clean (0001)-oriented α-Al₂O₃ surface, F atom (bonded to Cl, and to Al of the surface) of intact adsorbed ClF3, surface concentration Γ = 0.73 nm⁻² by r2SCAN on r2SCAN+rVV10 geometries (remark: at best metastable, as a reacted form is lower; less sure, as electrons probably drifted into a level that the hole pulls down) → Bader charge on core-ionised F, counting the hole's positive charge 0.00 e, Bader electrons gained by the adsorbate upon core-hole creation (overestimates the charge transfer) 0.46
α-cristobalite SiO₂(101) with 4.9 Q³ silanols/nm², F atom (in C2F3O2; bonded to C; one of 3 alike) of the adsorbed product of the step OH* + CF3COOH → O2CCF3* + H2O, surface concentration Γ = 0.61 nm⁻² by r2SCAN+rVV10 (remark: the product may have lower forms) → d_F-C 1.33 Å, perpendicular height above the outermost heavy atom of the adsorbate-free substrate 2.5 Å
hexagonal ZnO (P63mc) with Cd substituting for 6.25% of the Zn atoms (2.6×10²¹ cm⁻³), neutral dopants arranged periodically, fixed undoped r2SCAN cell, without spin-orbit interaction by HSE06 on r2SCAN geometries (remark: not checked against measurements) → impurity scattering potential for electrons (rms matrix element times cell volume) at q = 0.60 Å⁻¹ and 1.05 eV from the conduction band edge 49 eV Å³
wurtzite AlN with B on 2.08% of the cation sites, stress-free, one quasi-random Al47BN48 cell by DFT-HSE06 (remark: the same calculation in r2SCAN+rVV10 missed its lab check) → ε∞,⊥ 4.15, ε∞ (E ∥ c) 4.32
I in place of one Ni atom 4.0 Å below the ferromagnetic Ni(111) surface by r2SCAN+rVV10 on rescaled rev-vdW-DF2 geometries (remark: the same calculation in rev-vdW-DF2 missed its lab check on pure metals) → substitution energy with I referenced to HI(g) − ½ H₂(g) and Ni to ferromagnetic bulk Ni 2.69 eV
Br_Ni in δ-Ni₂Si(100) (Ni-terminated, 4.4 Å below the surface), unit cell with b < a < c by BEEF-vdW on rescaled rev-vdW-DF2 geometries (remark: the same calculation in rev-vdW-DF2 missed its lab check on pure metals; the clean slab may be magnetic; metastable, as a structure with a displaced host atom lies over 1 eV lower) → substitution energy with Br referenced to HBr(g) − ½ H₂(g) and Ni to ferromagnetic bulk Ni 5.54 eV
OH⁺ + RuCl + 2e⁻ fragmentation channel of gas-phase RuCl(OH) under electron impact by ωB97M-V//ωB97X-D3(BJ) (remark: not checked against measurements) → 0 K thermochemical threshold energy 16.60 eV
Ir (space group No. 225), Cu-C pair (Cu on Ir's site and interstitial C), 108-site cell, d_pair = 4.33 Å, 1 host neighbor in common, CN(C–Ir) = 6 by DFT-r2SCAN (remark: not checked against measurements) → pair binding energy (positive when binding is favorable) 0.063 eV
process e⁻ + CoO(OH)₂ → CoO(OH)⁻ + OH (DEA, gas phase) by PBE0-D3(BJ)//ωB97X-D3(BJ) (remark: not checked against measurements) → 0 K thermochemical threshold energy -0.08 eV
gas-phase reaction B(SiCl3)Cl2 → BCl2 + SiCl3 by a collision-limit estimate on CCSD(T)//PBE0-D3(BJ) (remark: not checked against measurements) → upper limit of log10 k∞ (k∞ in s⁻¹) at 200 °C -21.7, upper limit of log10 k∞ (k∞ in s⁻¹) at 300 °C -14.6, upper limit of log10 k∞ (k∞ in s⁻¹) at 400 °C -9.7
interstitial H near the interface of SiO2 on Si(001) under 1.5% biaxial compression, z = 0.5 Å into a-SiO₂ (z = 0 at interface 1), nearest bonded atoms 1 Si at q = +1 and 1 Si at q = -1 by DFT-r2SCAN (remark: one site in one model; shallow levels aren't counted) → stable charge q for EV ≤ EF ≤ EC of Si 1 e
an O vacancy near the interface of amorphous ZrO2 on amorphous Al2O3, 0.1 Å into the amorphous Al2O3 from interface 1, total charge 0, reaction: the O vacancy + H2 → 2 H on its cations by r2SCAN+rVV10 (remark: one path at one site in one model; the start was held apart, and is no minimum; the H2 is bound to the site; not checked against measurements) → initial-state energy relative to the isolated neutral site and gas-phase H₂ 0.60 eV